Calculated properties

ScLaMgO₄ (No. 107) / LDA / electron effective mass m* 0.61 m_e
Mg3SSeTe (Imm2) / LAK / electron effective mass m* 0.29 m_e
TaAlCa₂O₆ (No. 87) / RPBE / electron effective mass m* 1.26 m_e
AlGa₃P₄ (No. 156), under uniaxial strain of +2% in the [0001] direction, other dimensions fixed / LDA / electron effective mass m* 0.28 m_e